Calculated properties

According to r²SCAN, Hf9InAl2 (P4/mmm) has an occupation n_3p per Al atom of 2.4 and an Al 3p-band center vs. EF (occupied states) of -2.65 eV.

According to r²SCAN, Sc8As3P3S (R-3m) has a bulk modulus B of 92 GPa.

According to r²SCAN, CsCN3O6 (P2_1/c) has a calculated E_gap of 2.56 eV.

At the r²SCAN level, LiLaW2O8 (P-1) shows an energy spacing of the two uppermost valence bands of 0.00 eV.

According to r²SCAN, YAg2Zn2 (I4/mmm) has an ε2 at 0.5 eV excluding the intraband (Drude) term of 89, an ε2 at 0.75 eV excluding the intraband (Drude) term of 50, an ε2 at 1 eV excluding the intraband (Drude) term of 35, an ε2 at 1.25 eV excluding the intraband (Drude) term of 24, an ε2 at 1.5 eV excluding the intraband (Drude) term of 15 and an ε2 at 2 eV excluding the intraband (Drude) term of 6.2.

According to r²SCAN+rVV10, InAlS3 (Cmc21) has a ⟨q_Bader⟩(In) of 1.34 e, a ⟨q_Bader⟩(Al) of 2.33 e and a ⟨q_Bader⟩(S) of -1.22 e.

At the r²SCAN level, the 193Ir Mössbauer resonance in HoIr2Si2 (P4/nmm) shows a mean IS (vs. metallic Ir) of 0.75 mm/s.

According to r²SCAN shifted to the HSE06 gap, BaSrYNbO6 (P222) has a refractive index in the long-wavelength limit of 2.03, an optical permittivity ε_opt of 4.12, a refractive index n (λ = 589 nm) of 2.08, a Δn (long-wavelength limit) of 0.005, a birefringence at a wavelength of 589 nm of 0.005 and an Abbe number Vd of 31.

At the r²SCAN + spin-orbit coupling level, Ca5TeSe4 (I4/m) shows a split-off energy Δso of 0.53 eV, a SOC-induced valence-band spin splitting of 0.00 meV, a VB spin-splitting coefficient α of 0.00 eV Å, a conduction-electron spin splitting of 0.00 meV and a conduction-band spin-splitting coefficient α of 0.00 eV Å.

At the r²SCAN+rVV10 level, Tl2InGaI4 (P2/m) shows a volume of 39.8 Å³/atom.

At the r²SCAN level, Pd6SnBi (P4/mmm) (remark: metallic, and in good metals electrons carry most of the heat) shows a bulk modulus divided by modulus of rigidity of 3.24, a longitudinal sound velocity vL of 4.20 km/s, a shear-wave speed cs of 1.96 km/s, a mean acoustic wave velocity of 2.21 km/s, a Debye characteristic temperature of 258 K and a κL,min of 0.69 W/m-K.

At the r²SCAN level, CoIrPt14 (Amm2) shows a magnetization of 0.33 T and a Fermi-level spin polarization of -8 %.